Computed values

| Crystal | Symmetry | System | Functional | Remark | DOS near EF (about ±0.4 eV) [states/eV per atom] |
|---|---|---|---|---|---|
| BaPt4Al6 | P-6m2 | neutral Al interstitial, 33-atom cell | vdW-DF | - | 0.329 |
| intermetallic HfPd3 | Pm-3m, no. 221 | substitutional Zr on the Hf site, 1 in 8 | rMS-RPBEl | doubtful: the average over energy may be far from the value at the Fermi level itself, and can even change the other way | 0.480 |
| Sc4GeAsTe2 | P2/m, no. 10 | - | SOGGA11 | - | 0.344 |
| Ba2Al4Si3Ge | P-4m2 | neutral Si vacancy (5-fold site), 30-atom cell | MS0 | - | 0.349 |
| WS2O | P6/mmm | - | vdW-DF2 | - | 0.380 |
| LaAgCuGe2 (lanthanum silver copper germanide) | I-4m2, no. 119 | neutral La self-interstitial, 25-atom cell | GGA-PBEsol | - | 0.358 |
| intermetallic NiCu3 | C2/m, no. 12 | - | M06-SX | - | 0.183 |
| Po | Pm-3m | - | MS-B86bl | - | 0.574 |
| Au7AgIn6Sn2 | Pmm2 | - | HSEsol | - | 0.288 |
| ScRh3B2 (scandium rhodium boride) | P6/mmm, no. 191 | neutral B vacancy, 36-atom cell | BEEF-vdW | - | 0.446 |
| intermetallic Rh4NiIn5 | P4/mmm, no. 123 | substitutional Al on the In site (site 1 of 3), 1 in 20 | r²SCAN | - | 0.431 |
| NbW2SnS8 | P3m1 | neutral W vacancy (site 2 of 2), 36-atom cell | HSE | - | 0.203 |